First-principles data

When Na-doped CdTe (F-43m, 9.0×10²⁰ cm⁻³, 6.25% of Cd sites substituted) (neutral dopants in a periodic supercell, lattice constants fixed at the undoped r2SCAN+rVV10 values, without SOC) is calculated with HSE06 on r²SCAN geometries (remark: this method missed its lab check), the doping-induced increase in optical bandgap is 0.487 eV, the optical (conductivity) effective mass of holes is 0.676 mₑ and the unscreened plasma frequency is 1.36 eV.
We ran TASK on r²SCAN geometries on V-doped Ge (Fd-3m, 3.12 at.% substitutional V, 1.4×10²¹ cm⁻³) (periodic neutral impurities, r2SCAN lattice of the undoped host, spin-orbit coupling neglected, conduction band minimum taken at the L point) (remark: the same calculation in HSE06 missed its lab check) and found that its band-filling shift of the absorption edge for as many holes in the rigid bands of the dopant-free host is 0.974 eV, its hole optical mass from rigid-band filling of the pure host to the same carrier concentration is 0.297 mₑ and its unscreened plasmon energy of the undoped host at matched hole density in the rigid-band approximation (RBA) is 2.52 eV.
We ran LAK on r²SCAN geometries on As-doped ZnTe (F-43m, 5.6×10²⁰ cm⁻³, 3.12% of Te sites substituted) (neutral dopants in a periodic supercell, lattice constants fixed at the undoped r2SCAN+rVV10 values, without SOC) (remark: the same calculation in HSE06 missed its lab check) and found that its band-filling shift of the absorption edge for as many holes in the rigid bands of the dopant-free host is 0.291 eV, its hole optical mass from rigid-band filling of the pure host to the same carrier concentration is 0.528 mₑ and its unscreened plasmon energy of the undoped host at matched hole density in the rigid-band approximation (RBA) is 1.21 eV.
When Te-substituted GaAlAs₂ (P-4m2, 3.12% of As atoms replaced, dopant density 6.8×10²⁰ cm⁻³) (ordered alloy, neutral dopants in a periodic supercell, undoped r2SCAN lattice parameters, without SOC) is calculated with HSE06 on r²SCAN geometries (remark: this method missed its lab check; the sampled k-points may miss some valleys), the optical band gap widening (undoped host, same electron concentration, jellium background) is 0.335 eV, the optical mass of the pristine host at the same free-electron density with compensating jellium is 0.323 mₑ and the bare free-carrier plasmon energy of the impurity-free host with the same number of added electrons in jellium is 1.71 eV.
When InGaZnO4 (R3m) with W on 4% of the Zn sites (4.9×10²⁰ cm⁻³) (crystal with Ga and Zn in separate layers, periodic array of neutral dopants, at the undoped r2SCAN lattice, site symmetry 3m, no spin-orbit coupling) is calculated with TASK on r²SCAN geometries (remark: the same calculation in HSE06 missed its lab check), the Moss–Burstein shift from rigid-band filling of the pure host to the same electron concentration is 1.058 eV, the rigid-band electron optical effective mass of the undoped host at equal carrier density is 0.424 mₑ and the unscreened plasma frequency ħω_p (rigid-band model of the undoped host, same electron density) is 1.79 eV.
We ran HSE06 on r²SCAN geometries on Zn2SnO4 (P4122) with In on 12.5% of the Zn sites (3.1×10²¹ cm⁻³) (periodic array of neutral dopants, site beside 4 O, at the undoped r2SCAN lattice, site symmetry 2, no spin-orbit coupling) (remark: this method missed its lab check; another form is close in energy, and other methods may prefer it) and found that its Moss–Burstein shift from rigid-band filling of the pure host to the same electron concentration is 1.940 eV, its rigid-band electron optical effective mass of the undoped host at equal carrier density is 0.567 mₑ and its unscreened plasma frequency ħω_p (rigid-band model of the undoped host, same electron density) is 2.74 eV.
When Al-doped CdTe (F-43m, 9.0×10²⁰ cm⁻³, 6.25% of Cd sites substituted) (neutral dopants in a periodic supercell, lattice constants fixed at the undoped r2SCAN+rVV10 values, without SOC) is calculated with TASK on r²SCAN geometries (remark: the same calculation in HSE06 missed its lab check), the Moss–Burstein shift from rigid-band filling of the pure host to the same electron concentration is 1.147 eV, the rigid-band electron optical effective mass of the undoped host at equal carrier density is 0.421 mₑ and the unscreened plasma frequency ħω_p (rigid-band model of the undoped host, same electron density) is 1.72 eV.
We ran TASK on r²SCAN geometries on MgZnO2 (Pmc21) with Zr on 6.25% of the Mg sites (1.3×10²¹ cm⁻³) (ordered alloy, periodic array of neutral dopants, at the undoped r2SCAN lattice, no spin-orbit coupling) (remark: the same calculation in HSE06 missed its lab check) and found that its Moss–Burstein shift from rigid-band filling of the pure host to the same electron concentration is 1.508 eV, its rigid-band electron optical effective mass of the undoped host at equal carrier density is 0.599 mₑ and its unscreened plasma frequency ħω_p (rigid-band model of the undoped host, same electron density) is 2.47 eV.